1. S-for-Se substitution in a freestanding 1T-phase HfSe2 monolayer: HSE06 hybrid DFT (remark: not checked against measurements) formation energy when neutral (from α-S and solid Se) -0.34 eV
2. (101) face of alpha-cristobalite SiO2 carrying 4.9 hydroxyls per square nanometre as single silanols, B atom (in BCl2; bonded to 2 Cl, and to O of the surface) of the adsorbed product of the step O-H* + BCl3 → O-BCl2* + HCl, adsorbed at a surface density of 0.61 × 10¹⁴ per cm²: HSE06 ΔSCF on r2SCAN+rVV10 geometries (remark: not checked against measurements; the product may have lower forms) B 1s core-level shift with respect to B bound to 3 Cl atoms in gaseous BCl3 -0.74 eV
3. Al [No. 225], migration of a substitutional Zn impurity atom into a neighboring V_Al, jump distance 2.83 Å, fractional displacement (0, 0.5, 0.5): r2SCAN meta-GGA (remark: not checked against measurements) migration energy Em 0.43 eV
4. Ti-doped tetragonal HfO2 (P42/nmc) with 6.25% of the cation sites substituted, εxx = εyy = +1% referred to the polar phase's (111) plane, this phase's own lowest-energy orientation, one SQS realization, Hf30Ti2O64: r2SCAN+rVV10 (remark: this method missed its lab check; the tetragonal cell is distorted, and is tetragonal only on average) film energy relative to the polar orthorhombic phase (Pca2_1) film 55.0 meV per formula unit
5. the first transition state in the aqueous cleavage of the Si-Si bond of Si(OH)3-SiH3 (a cluster model of silicon) by water, 1 further explicit water, in pure water, associative path; at this point: Si-O forms: B3LYP-D4/C-PCM interatomic distance r(Si-Si) for the bond to the departing group 2.397 Å, magnitude of the unstable-mode frequency 98 cm^-1, Si-O distance (forming bond) 2.194 Å, angle between the forming bond and the leaving-group bond 178 deg
6. α-Al2O3, hafnium incorporated on the aluminum sublattice (HfAl), charge 0, spin 1/2, about C3 symmetry, nucleus: O with 3 Al at 1.84 to 2.00 Å and 1 Hf at 2.17 Å, 2.17 Å from the atom with the most spin, mean of 3 alike: DD-PBE0 on HSE06 geometries ¹⁷O isotropic hyperfine coupling constant -11.8 MHz, ¹⁷O anisotropic hfi parameter (A∥ − a)/2 -2.57 MHz, ¹⁷O CQ 2.53 MHz, net unpaired spin inside the atomic Voronoi polyhedron 0.029 electrons
7. Ir(111)-(2×2) with 0.25 ML of O in fcc sites, surface Ir atom (bonded to 9 Ir, and to F of the adsorbate; 1.2 Å below the adsorbate-free surface's top heavy atom; one of 2 alike) beside intact adsorbed MoF6, adsorbed at a surface density of 0.98 × 10¹⁴ per cm²: r2SCAN on r2SCAN+rVV10 geometries (remark: partly dissociated, with a bond stretched by over 18%; a bond of the surface opens) Ir Bader charge (ground state) 0.26 e, net Bader charge of the core-ionized iridium atom, core-hole charge included 0.08 e, spread of initial-state Ir 4f7/2 binding-energy shifts over like sites (maximum minus minimum) 0.23 eV
8. amorphous InGaZnO4 (cooled at 3 K/ps), O atom (bonded to 3 In and 1 Ga; 3.30 Å from the defect) at interstitial H (charge -1; as a hydroxyl; nearest metals Ga at 2.4 Å, In at 2.4 Å, Zn at 2.4 Å, In at 2.7 Å and Ga at 3.4 Å): r2SCAN meta-GGA (remark: not checked against measurements; a learned potential made the glass; metals trap two of the electrons, and in HSE06 such forms are almost never as stable as charge +1; includes a lasting rearrangement of the glass; without the cell's charged background, about 0.2 eV higher per unit of positive charge; with the core hole its sign may differ) O 1s binding energy shift in the initial-state approximation, relative to the O mean in the pristine film 0.32 eV, initial-state O 1s core-level shift (CLS) from the same atom's binding energy in the pristine structure -0.10 eV
9. C-type Sc2O3, oxygen–scandium divacancy (VO–VSc), most stable configuration of each charge state: DD-r2SCAN (remark: not checked against measurements) ΔV_rel (q = -2, EF = EV) 6.6 Å3, relaxation volume in charge state -2 with the Fermi level at the conduction band minimum 4.0 Å3
10. the reaction AlHCl2* → AlCl2* + H* on Mo(110): optB88-vdW//rev-vdW-DF2 (remark: the same calculation in rev-vdW-DF2 missed its lab check) forward activation barrier from the adsorbed reactant 0.12 eV, energy of the activated complex relative to the reactant in the gas phase -2.42 eV
11. wurtzite GaN [P63mc], Ge on N's site, charge 0, spin 1/2, about C1 symmetry, nucleus: N with 4 Ga at 1.93 to 1.97 Å, 3.27 Å from the atom with the most spin: DD-PBE0 on HSE06 geometries isotropic part of the nitrogen-14 hyperfine tensor 11.9 MHz, nitrogen-14 anisotropic hyperfine parameter (A∥ − a)/2 3.75 MHz, quadrupolar coupling constant CQ for nitrogen-14 0.38 MHz, net unpaired spin inside the atomic Voronoi polyhedron 0.072 electrons
12. beta-Si3N4, carbon in an interstitial position (C_i), charge +1, spin 1/2, about C1 symmetry, nucleus: Si with 3 N at 1.71 to 1.74 Å and 1 C at 1.82 Å, 1.82 Å from the atom with the most spin: r2SCAN on HSE06 geometries net unpaired spin inside the atomic Voronoi polyhedron 0.005 electrons
13. amorphous Ni55W45, without spin: r2SCAN meta-GGA (remark: not checked against measurements; a learned potential made the glass) ρm 14.75 g/cm3, density of states at the Fermi level 0.85 states/(eV atom)
14. clean InAs(110), reaction Be (adatom) + In (top layer) → Be (top layer) + In (adatom) (an adatom's exchange into the top layer), 1.57 nm² cell: transition-state theory on r2SCAN+rVV10 (remark: not checked against measurements) log k (base 10, s⁻¹), 400 °C 10.6, log k (base 10, s⁻¹), 550 °C 11.0, log k (base 10, s⁻¹), 700 °C 11.2
15. In-Ga-O in the amorphous phase (In:Ga at. ratio 1:1), O atom (neighbours In at 2.12 Å (which has 5 O), In at 2.17 Å (6 O), In at 2.20 Å (6 O), In at 2.30 Å (6 O)), pristine structure from quench run 3, 1 eV line broadening, absolute energy scale set by the measured peak of ZnO: LAK with a full core hole on r2SCAN geometries (remark: such values missed their lab check; a learned potential made the glass) O K-edge onset energy (σ = 0.25 Mb) 531.86 eV, centre of gravity of the oxygen K-edge X-ray absorption spectrum over 528–548 eV 538.14 eV, O K-edge XANES peak energy (peak 1 of 3) 533.2 eV, O K-edge absorption peak energy (2nd of 3 peaks) 536.1 eV, energy of the 3rd of 3 peaks in the O K-edge XAS spectrum 538.7 eV
16. Ag substituting for Ni at the Σ5 (310)[001] symmetric tilt grain boundary in CsCl-type NiAl, one solute atom per 0.78 nm²: r2SCAN meta-GGA (remark: not checked against measurements; the host has moments that may be an artifact) change in ideal work of separation per segregant atom, Rice-Wang thermodynamic model, segregant remaining at its as-fractured site (negative if embrittling) -0.34 eV, change in the Griffith work of interfacial separation due to the solute (solute left at the site where cleavage finds it) -0.07 J/m2, ΔE_seg,surf vs substitutional site in bulk NiAl, as-cleaved solute position, negative if bound -1.15 eV